Computed values

HSE06-D3(BJ)//r2SCAN+rVV10 gives the reaction O-H* + Ga(tBu)3 → O-Ga(tBu)2* + isobutane (first ligand exchange) on hydroxylated β-Ga2O3(010), with 5.8 terminal OH and 5.8 bridging OH per nm² (1.37 nm² cell) (remark: r2SCAN+rVV10 missed its lab check on barriers; a lower path may exist) an activation barrier (from the adsorbed state) of 1.05 eV, a transition-state energy (relative to the separated reactants) of -0.08 eV, a reverse barrier (from the adsorbed products) of 2.39 eV and an overall barrier (largest rise from any state to a later one, desorption included) of 1.05 eV. HSE06-D3(BJ)//r2SCAN+rVV10 predicts that the etch step (*NH)Si(CH3)3 + HCl(g) → *NH2 + SiCl(CH3)3(g) (HCl breaking the last Si-N back bond) on α-cristobalite SiO2(101) with 4.9 single silanols per nm² (1.63 nm² cell) (remark: r2SCAN+rVV10 missed its lab check on barriers; a higher saddle may lie on the way; the saddle covers only a later part of the step) has an activation barrier (from the adsorbed state) of 1.14 eV and a transition-state energy (relative to the separated reactants) of 0.20 eV. rev-vdW-DF2//r2SCAN+rVV10 predicts that the reaction PH2* + H* → PH* + H2(g) (elimination from an adsorbed fragment; the group's H leaves with the other site's H) at two bonded surface atoms (Ge-PH2 and Ge-H) on Ge(110) surface with all other surface sites capped by H (surface cell area 1.36 nm²) (remark: not checked against measurements) has an activation barrier of 1.73 eV and an overall barrier (largest rise from any state to a later one, desorption included) of 1.85 eV. rev-vdW-DF2//r2SCAN+rVV10 predicts that the reaction H2Se(g) → SeH* + H* (dissociative adsorption; SeH goes to the Ga atom and H to the Sb atom) at two bonded surface atoms (bare Ga and bare Sb) on clean (110)-oriented GaSb surface (surface cell area 1.58 nm²) (remark: r2SCAN+rVV10 missed its lab check on barriers) has an activation barrier (from the adsorbed state) of 0.83 eV, a transition-state energy (relative to the separated reactants) of 0.12 eV and a reverse barrier of 0.91 eV. HSE06-D3(BJ)//r2SCAN+rVV10 gives the reaction H2S(g) → SH* + H* (dissociative adsorption) at the two atoms of one dimer (bare As and bare As) on bare AlAs(001)-c(4×4)β (centrally placed dimer of its block, 1.28 nm² slab cell) (remark: r2SCAN+rVV10 missed its lab check on barriers) an activation barrier (from the adsorbed state) of 1.41 eV, a transition-state energy (relative to the separated reactants) of 1.13 eV, a reverse barrier of 0.34 eV and an overall barrier (largest rise from any state to a later one) of 1.41 eV. HSE06-D3(BJ)//r2SCAN+rVV10 gives the reaction OH* + MeOH → OMe* + H2O (surface group's replacement) on hydroxylated bixbyite In2O3(111), with 3.4 bridging OH per nm² (1.78 nm² cell) (remark: not checked against measurements; the barrier may be largely the molecule's release from another site) an activation barrier (from the adsorbed state) of 0.48 eV, a transition-state energy (relative to the separated reactants) of -0.66 eV, a reverse barrier (from an intermediate) of 0.31 eV and an overall barrier (largest rise from any state to a later one, desorption included) of 1.07 eV. HSE06-D3(BJ)//r2SCAN+rVV10 predicts that the etch step *AsH + HCl(g) → Cl (on 1 Ga) + *AsH-H (HCl splitting its H-Cl bond; once the site has reacted with 1 HCl) on bare GaAs(110) (1.35 nm² cell) (remark: not checked against measurements; a barrierless path may exist) has an activation barrier (from the adsorbed state) of 0.91 eV, a transition-state energy (relative to the separated reactants) of 0.16 eV and a reverse barrier of 0.61 eV. HSE06-D3(BJ)//r2SCAN+rVV10 predicts that the reaction O-H* + TiCp2Cl2 → O-Ti(C5H5)2Cl* + HCl (first ligand exchange) on hydroxylated TiO2 (anatase) (001), 4.7 terminal OH/nm^2 (surface cell area 1.28 nm²) (remark: r2SCAN+rVV10 missed its lab check on barriers; a lower path may exist) has an activation barrier (from the adsorbed state) of 1.26 eV, a transition-state energy (relative to the separated reactants) of 0.15 eV and a reverse barrier (from an intermediate) of 1.48 eV. RPBE//r2SCAN+rVV10 predicts that the reaction H2O(g) → OH* + H* (dissociative adsorption) at the two atoms of one dimer (bare Si and bare Si) on 3C-SiC(001)-2×1, otherwise covered with H (surface cell area 1.52 nm²) (remark: r2SCAN+rVV10 missed its lab check on barriers) has an activation barrier (from the adsorbed state) of 0.34 eV, a transition-state energy (relative to the separated reactants) of -0.31 eV and a reverse barrier of 2.86 eV. RPBE//r2SCAN+rVV10 predicts that the etch step *OH + *OH → *O + H2O(g) (H2O forming from OH and a neighbouring OH; once the site has reacted with 2 HCl) on clean m-ZrO2 (001) surface (1.07 nm² supercell) (remark: not checked against measurements; the initial surface may have a lower form; the surface is metastable, as it has a lower form) has an activation barrier of 1.11 eV and an overall barrier (largest rise from any state to a later one, desorption included) of 1.11 eV. RPBE//r2SCAN+rVV10 predicts that the ligand transfer F* + Hacac → acac* + HF, which hands acac to a top Hf atom (originally bonded to 6 F) on HfF4(-111) (surface unit cell of 1.78 nm²) (remark: r2SCAN+rVV10 missed its lab check on barriers) has an activation barrier (from the adsorbed state) of 0.71 eV, a transition-state energy (relative to the separated reactants) of 0.58 eV and a reverse barrier (from the adsorbed products) of 0.57 eV. r2SCAN+rVV10 predicts that the ligand transfer F* + Hacac → acac* + HF, which hands acac to a top Ga atom (originally bonded to 5 F) on non-crystalline GaF3 (surface unit cell of 1.39 nm²) (remark: this method missed its lab check on barriers; a lower path may exist; one site of one small amorphous model) has an activation barrier (from the adsorbed state) of 0.86 eV, a transition-state energy (relative to the separated reactants) of -0.72 eV and a reverse barrier (from an intermediate) of 0.49 eV. HSE06-D3(BJ)//r2SCAN+rVV10 with a ωB97M-V cluster correction gives the reaction Si-H* + Zr(NMe2)4 → Si-Zr(NMe2)3* + HNMe2 (ligand exchange on a hydrogen-ended surface) on Si(111), with one H on each top Si atom (1.15 nm² cell) (remark: not checked against measurements; a lower path may exist) an activation barrier (from the adsorbed state) of 0.80 eV, a transition-state energy (relative to the separated reactants) of 0.06 eV, a reverse barrier (from the adsorbed products) of 0.74 eV and an overall barrier (largest rise from any state to a later one, desorption included) of 0.80 eV. HSE06-D3(BJ)//r2SCAN+rVV10 gives the reaction O-H* + ZnEt2 → O-ZnEt* + C2H6 (first ligand exchange) on amorphous HfO2 with 6.7 OH per nm² (1.19 nm² cell) (remark: r2SCAN+rVV10 missed its lab check on barriers; one patch of a glass that a learned potential made) an activation barrier (from the adsorbed state) of 0.71 eV, a transition-state energy (relative to the separated reactants) of -0.46 eV, a reverse barrier (from the adsorbed products) of 1.82 eV and an overall barrier (largest rise from any state to a later one, desorption included) of 0.71 eV. RPBE//r2SCAN+rVV10 predicts that the etch step (*N)SiF3 + HF(g) → *NH + SiF4(g) (HF breaking the last Si-N back bond, with a neighbouring group of the surface as the proton's relay; once the site has reacted with 2 HF) on a-Si3N4 surface model with 4.3 NH2 sites and 4.3 NH sites per nm² (at the silicon atom originally bound to fluorine at 1.58, 1.58 and 1.58 Å and to nitrogen at 1.67 Å, with the 1.67 Å bond being cleaved, 1.16 nm² slab model) (remark: r2SCAN+rVV10 missed its lab check on barriers; a higher saddle may lie on the way; its edge-sharing tetrahedra may be unusually reactive; one patch of a glass that a learned potential made; one site of one small amorphous model; the surface is metastable, as it has a lower form) has an activation barrier (from an intermediate) of 2.50 eV and a transition-state energy (relative to the separated reactants) of 1.97 eV. r2SCAN+rVV10 gives the reaction Ta-N + CH3OH → Ta-OCH3 + H-N of one molecule with one Ta-N bond in amorphous Ta3N5 (at one 1.98 Å bond picked for a low transition state, with the attacked Ta bonded to 5 N, and the leaving N to 3 Ta at angles of 95° and 159° to the bond) (remark: barely checked against measurements; a learned potential made the glass; other bonds change too; probably about 0.2 eV too low, to judge by coupled cluster on molecules; the search is unsure in glasses with a metal; includes the molecule's move from another atom, where it may react more easily; the attacked bond doesn't fully break) an activation barrier (from the molecule's lowest state beside the bond) of 0.53 eV. rev-vdW-DF2 on r2SCAN+rVV10 geometries gives the reaction Zn-O + H2 → Zn-H + H-O of one molecule with one Zn-O bond in amorphous InGaZnO4 (at one 1.99 Å bond picked for a low product, with the attacked Zn bonded to 4 O, and the leaving O to 1 Ga, 1 Zn and 1 In at angles of 100° and 116° to the bond) (remark: barely checked against measurements; a learned potential made the glass; other bonds change too; probably about 0.2 eV too low, to judge by coupled cluster on molecules; the search is unsure in glasses with a metal; reducing the cations instead may be far more favourable) an activation barrier (from the molecule's lowest state beside the bond) of 0.44 eV. HSE06-D3(BJ)//r2SCAN+rVV10 gives the etch step (*Ge)2GeCl2 → the surface without it + GeCl2(g) (GeCl2 leaving; once the site has reacted with 1 HCl) on Si0.5Ge0.5(100)-2×1 with one Cl saturating the dangling bond of each dimer atom (at the Ge that starts bonded to Cl at 2.17, Cl at 2.18, Ge at 2.45 and Ge at 2.46 Å, whose 2.45 Å bond breaks, whose 2.46 Å bond breaks, 1.22 nm² cell) (remark: r2SCAN+rVV10 missed its lab check on barriers; includes the strain of a crowded layer; one random arrangement of the alloy) an activation barrier of 1.68 eV, a reverse barrier (from an intermediate) of 0.77 eV and an overall barrier (largest rise from any state to a later one, desorption included) of 2.13 eV. RPBE//r2SCAN+rVV10 gives the reaction GaCl2* + H* → GaCl* + HCl(g) (elimination from an adsorbed fragment; the group's Cl leaves with the other site's H) at two bonded surface atoms (Al-H and N-GaCl2) on (10-10) face of AlN, otherwise bare (1.23 nm² surface cell) (remark: not checked against measurements; the products lie above the transition state; the saddle covers only part of the step; the surface rearranged as it relaxed) an activation barrier of 0.18 eV and an overall barrier (largest rise from any state to a later one, desorption included) of 1.46 eV. rev-vdW-DF2//r2SCAN+rVV10 predicts that the ligand transfer O* + SF4 → O-SF3* + F*, which hands F to a top La atom (originally bonded to 6 O) on La2O3(0001) (hexagonal, bare surface) (surface unit cell of 1.20 nm²) (remark: not checked against measurements) has an activation barrier (from the adsorbed state) of 0.01 eV, a transition-state energy (relative to the separated reactants) of -1.28 eV and a reverse barrier of 0.33 eV. rev-vdW-DF2//r2SCAN+rVV10 predicts that the reaction SiH2Cl2(g) + H* → SiH2Cl* + HCl(g) (exchange with a surface group; the molecule's Cl atom bonds to the surface group's H atom, and the rest of the molecule stays on the surface) at a surface N atom on H-passivated GaN(000-1) (H coverage of 3/4 monolayer, surface supercell of 1.05 nm²) (remark: not checked against measurements; the products lie above the transition state; the saddle covers only part of the step) has an activation barrier (from the adsorbed state) of 0.09 eV, a transition-state energy (relative to the separated reactants) of -1.45 eV and an overall barrier (largest rise from any state to a later one, desorption included) of 1.82 eV. r2SCAN+rVV10 gives the reaction Sr-O + NH3 → Sr-NH2 + H-O of one molecule with one Sr-O bond in non-crystalline SrTiO3 (at one 2.5 Å bond picked as typical, with the attacked Sr bonded to 8 O, and the leaving O to 1 Ti and 4 Sr at angles of 87°, 95°, 104° and 105° to the bond) (remark: barely checked against measurements; a learned potential made the glass; other bonds change too; probably about 0.2 eV too low, to judge by coupled cluster on molecules; the search is unsure in glasses with a metal; includes the molecule's move from another atom, where it may react more easily; the attacked bond doesn't fully break) an activation barrier (from the molecule's lowest state beside the bond) of 1.38 eV. RPBE//r2SCAN+rVV10 predicts that the reaction H* + Br* → HBr(g) (recombinative desorption) at the two atoms of one dimer (Ge-H and Sn-Br) on otherwise H-saturated Ge(001)(2×1) (surface cell area 2.56 nm²) (remark: r2SCAN+rVV10 missed its lab check on barriers; no saddle was found) has an activation barrier of 1.47 eV. HSE06-D3(BJ)//r2SCAN+rVV10 predicts that the reaction SiH2(NEt2)2 → SiH2(NEt2)* + NEt2* (dissociative adsorption) on bare α-Al2O3(0001) (1.37 nm² surface cell) (remark: r2SCAN+rVV10 missed its lab check on barriers; the saddle may be that of another motion) has an activation barrier (from the adsorbed state) of 1.47 eV, a transition-state energy (relative to the separated reactants) of -2.12 eV and a reverse barrier of 0.02 eV.